{"formula": "gas-phase reaction NCCHO → HCO + CN", "xc": "a collision-limit estimate on ωB97M-V//PBE0-D3(BJ) with Lindemann falloff", "remark": "not checked against measurements; unsure, as CCSD(T) disagrees", "log10 of an upper bound on the rate constant in s⁻¹ (300 °C, in 100 Pa of N2)": -26.7}
{"formula": "hydroxylated α-Al2O3(0001), with 5.1 terminal OH and 5.1 bridging OH per nm²", "case": "band of the O-H stretch of OH bonded to Al (7 modes per cell), 1.4 nm² cell", "xc": "GGA-PBEsol", "mean length of the stretching bonds [Å]": 0.967}
{"formula": "formation of NiH(CH3O)(CO)3 from Ni(CO)3 and CH3OH by gas-phase oxidative addition", "xc": "ωB97M-V//ωB97X-D3(BJ)", "remark": "this method missed its lab check on activation energies; a far lower saddle may exist", "activation enthalpy at 298 K (from separated reactants, singlet path) [kJ/mol]": 171.2}
{"formula": "P on the W site at the (112)[1-10] symmetric tilt grain boundary in C11b WSi2", "case": "solute coverage of one atom per 0.82 nm²", "xc": "GGA-PBEsol", "remark": "not checked against measurements", "Rice-Wang change in the work of separation per solute atom (negative if embrittling) (solute at its most stable site on either fracture surface) [eV]": -2.05}
{"formula": "gaseous AsH2(SMe)⁻", "case": "doublet, anion of: (methanethiolato)arsine", "xc": "ωB97X-D3(BJ)", "Hirshfeld charge on the As atom [e]": -0.28, "Hirshfeld charge on each lone H on the central As [e]": -0.06, "Hirshfeld charge on the methanethiolato ligand [e]": -0.59, "Hirshfeld spin population on the As atom": 0.60, "Hirshfeld spin population on each lone H on the central As": 0.02, "Hirshfeld spin population on the methanethiolato ligand": 0.36}
{"formula": "TS for gas-phase activation of SiH4 by RhCl3 via oxidative addition to form RhH(SiH3)Cl3", "case": "elementary reaction 1 of 2 in the spin-singlet route", "xc": "ωB97X-D3(BJ)", "magnitude of the imaginary frequency [cm-1]": 68, "total Hirshfeld charge on the first reactant's atoms [e]": -0.10}
{"formula": "reaction of H3O⁺(aq) with the SiO2 model cluster Si(OH)2F-OSiH3 that hydrolyzes the Si–O bond", "case": "4 extra explicit H2O, [etchant] = 1 M, associative alternative to the lowest pathway found", "xc": "ωB97M-V/C-PCM//B3LYP-D4", "remark": "this method missed its lab check; probably too high, as the hydronium must stay beside the bond", "Gibbs energy barrier at 25 °C (largest rise from the reactants or any minimum reached first) [kJ/mol]": 80.7}
{"formula": "H_i point defect near the interface of a-Al2O3 on a-InGaZn4O7", "case": "1.7 Å from interface 2 in a-InGaZn4O7, bonded to 1 O for q = +1 and to 2 Zn for q = -1", "xc": "r²SCAN", "remark": "one site in one model; a metastable level in HSE06; the glass itself may hold the carrier; the same calculation in HSE06 missed its lab check", "transition level above valence band of amorphous InGaZn4O7 (0/-1) [eV]": 0.72}
{"formula": "elementary step NH3* + * → NH2* + H* on Ru(10-15)", "xc": "harmonic transition-state theory on r²SCAN+rVV10//rev-vdW-DF2", "remark": "the same calculation in rev-vdW-DF2 missed its lab check on barriers", "log10 of the forward rate constant in s⁻¹ (200 °C)": 4.7, "log10 of the forward rate constant in s⁻¹ (300 °C)": 6.0, "log10 of the forward rate constant in s⁻¹ (400 °C)": 6.9, "log10 of the backward rate constant in s⁻¹ (300 °C, per site at unit coverages)": 0.0, "log10 of the reaction probability per collision from the gas (300 °C)": 0.0}
{"formula": "thermal Mo ALD on Mo(321) with Mo((CH3)3CN)2(N(CH3)2)2 as the precursor and then HCOOH as the co-reactant", "case": "doses: 10 Pa for 2 s then 100 Pa for 10 s, with 5 s purges", "xc": "a mean-field microkinetic model on optB88-vdW//rev-vdW-DF2 (worse than guessing on published processes)", "remark": "this model missed its lab check; every site acts as a step edge in the model; the model has no sink for the precursor's carbon, so any that stays limits growth; saturation is unsure, as dense layers rebuild the surface; no growth of Mo, with solid C favoured; that may be false, as this functional puts deposition too far uphill", "net Mo growth per cycle (100 °C) [atoms/nm²]": 0.00}
{"formula": "amorphous indium gallium zinc oxide with an atomic ratio of In:Ga:Zn = 5:1:3", "case": "O atom (bonded to 2 In and 2 Zn; 3.32 Å from the defect) at an O vacancy (charge +2; the missing O was bonded to 1 Ga and 2 Zn; nearest metals Zn at 2.4 Å, Ga at 2.5 Å, Zn at 2.7 Å, Zn at 3.0 Å and Zn at 3.4 Å)", "xc": "r²SCAN", "remark": "such values missed their lab check; a learned potential made the glass; includes a lasting rearrangement of the glass", "quadrupole coupling C_Q of ¹⁷O [MHz]": -2.43, "field-gradient asymmetry η": 0.73}
{"formula": "carbon", "sg": "Fd-3m, cubic", "case": "H_i–V_C center, charge 0, spin 3/2, about C3v symmetry, nucleus: C with 4 C at 1.49 to 1.55 Å, 1.49 Å from the atom with the most spin, mean of 3 alike", "xc": "r²SCAN on HSE06 geometries", "remark": "a state with opposed spins is lower; not HSE06's ground state", "net spin on the atom (in its Voronoi cell) [electrons]": 0.002}
{"formula": "an In vacancy with added H near the interface of amorphous Al2O3 on amorphous In3GaZn2O8", "case": "2.3 Å into the amorphous In3GaZn2O8 from interface 1", "xc": "HISS", "remark": "one site in one model; includes a wider rearrangement of the stack; not checked against measurements", "binding energy (positive if bound) relative to a free H atom (charge -1 before and after) [eV]": 3.81}
{"formula": "cobalt monosilicide", "sg": "P213, cubic", "case": "bound F–vacancy pair, with the vacancy on the Co site,", "xc": "r²SCAN", "remark": "not checked against measurements", "log10 of the vacancies per host atom needed to trap half of the F (100 °C)": -40.0, "log10 of the vacancies per host atom needed to trap half of the F (400 °C)": -22.5, "log10 of the vacancies per host atom needed to trap half of the F (800 °C)": -14.4}
{"formula": "GaN (wurtzite), Er content 50% of cation sites", "case": "zero stress, one Ga24Er24N48 special quasirandom structure (SQS)", "xc": "r²SCAN+rVV10", "effective coordination number of Ga": 3.9, "mean bond length of Ga [Å]": 1.975, "effective coordination number of Er": 4.1, "mean bond length of Er [Å]": 2.235, "effective coordination number of N": 3.6, "mean bond length of N [Å]": 2.067}
{"formula": "rhodium monosilicide", "sg": "P213, cubic", "case": "freestanding 0.54 nm thick membrane with (111) surface orientation, made, 8 atomic layers thick, inequivalent surfaces, Rh termination on top, cleaved 0.81 Å above the next Si plane, current in the [10-1] direction at 300 K", "xc": "PBEsol + non-self-consistent spin-orbit coupling on rescaled r²SCAN geometries", "remark": "not checked against measurements", "ballistic conductance per width [G₀/nm]": 2.54, "ballistic conductance per cross-sectional area [×10¹⁵ S/m²]": 0.365, "ratio to the bulk's ballistic conductance per area": 3.69, "ratio to the bulk's conductivity (at the same constant relaxation time)": 2.39}